First-principles data

HSEsol run on ZrPdAuIn [F-43m] finished: average volume per atom = 18.1 Å³/atom
r2SCAN run on Mo2W2PdPt7 [Pmm2], -0.75% biaxial strain in the (001) plane finished: D(E) averaged from about 0.4 eV below to about 0.4 eV above EF = 0.533 states/eV per atom, elastic strain energy = 3.250 meV per atom, mean in-plane stress (negative in compression) = -4.569 GPa
PBEsol run on Sb4MnSe8 [#166], constrained to the Ti4MnSe8 lattice finished: D(E) averaged from about 0.4 eV below to about 0.4 eV above EF = 0.396 states/eV per atom, degree of spin polarisation around EF = -2.01 %, largest local magnetic moment (spin contribution) = 2.816 Bohr magnetons
GLLB-SC run on rock-salt BaO [Fm-3m], +4.5% shear strain between [001] and [110] finished: computed minimum direct band gap = 4.572 eV; vs measured: unstrained BaO (NaCl type, Fm-3m): smallest direct gap 3.98 eV (single crystal, 2 K, direct gap at X point)
PBEsol run on V3FeCo4 [#139], at a pressure of 5 GPa finished: ΔV/V0 = -1.911 %
PBEsol run on Ta3W3Ti2 [Immm] finished: Debye temperature (elastic) = 283.8 K
PBEsol run on Cs2PbBr4 [C2/m], on the lattice of Rb2PbBr4 (remark: doubtful: it relaxed to a cell whose proportions differ from the given one's by over 8%) finished: computed minimum direct band gap = 2.905 eV
GAM run on CuPS3 [#136], at a pressure of 1 GPa finished: average volume per atom = 21.7 Å³/atom
r2SCAN run on Bi3SbO2S4 [#8], at a pressure of 4.5 GPa (remark: doubtful) finished: hole conductivity effective mass (directional harmonic mean) = 0.974 m₀
GLLB-SC run on ullmannite-type IrBiSe, ε_[111] = -1.6%, uniaxial finished: hole conductivity effective mass (directional harmonic mean) = 0.298 m₀
PBEsol run on MgCuZn2Se4 [#121] finished: D(E) averaged from about 0.2 eV below to about 0.2 eV above EF = 0.621 states/eV per atom
HSE06 run on MnIrCoAl [P4/nmm], +0.8% uniaxial strain along [001] finished: net spin moment = 1.30 μB/atom
HSE06+D3(BJ) run on SbI2 [#12] finished: computed band gap = 0.99 eV
PET-OMat-S (machine-learned potential) run on Hg6S4SeTe [#156], ε_[11-20] = -3%, uniaxial finished: average volume per atom = 28.9 Å³/atom
PBEsol run on Ta4VWMn2 [#123], +3% biaxial strain parallel to (001), zero out-of-plane strain finished: D(E) averaged from about 0.2 eV below to about 0.2 eV above EF = 0.749 states/eV per atom, elastic strain energy = 44.07 meV per atom, mean in-plane stress (negative in compression) = 14.82 GPa
PBEsol run on V6CoSi7 [#123] finished: E_form = -0.37 eV/atom
PBEsol run on GeSi3O8 [P2/m] finished: static dielectric constant κ = 11.4
HSE06 run on YSc4N5 [#87] finished: computed minimum direct band gap = 1.693 eV
PBEsol run on Ti5Ni3 [#123] finished: D(E) averaged from about 0.2 eV below to about 0.2 eV above EF = 1.104 states/eV per atom
PBEsol run on V4TiC5 [R-3m], +1% biaxial strain in the (0001) plane finished: average volume per atom = 9.1 Å³/atom
rSCAN run on Fe4Co3PtB4 [Amm2] (remark: doubtful: it includes the strain energy of another functional's geometry) finished: E_form = -0.19 eV/atom
PBEsol run on FeSn5 [#140] finished: elastic stiffness c13 = 57.75 GPa, elastic stiffness c33 = 86.13 GPa, elastic stiffness c44 = 13.88 GPa, largest local magnetic moment (spin contribution) = 2.118 Bohr magnetons, polycrystalline Poisson's ratio ν (Hill average) = 0.382, isotropic aggregate VP = 3.322 km/s
r2SCAN+D3(BJ) run on NbW3S4Se4 [Imm2], +2% uniaxial strain along [001] finished: maximum first-shell Nb–neighbour separation r_max = 2.566 angstrom, avg. transverse strain εT = -0.340 %
HLE16 run on Na4TeO5 [#79], -0.5% biaxial strain parallel to (110) finished: conduction-band effective mass = 0.97 m₀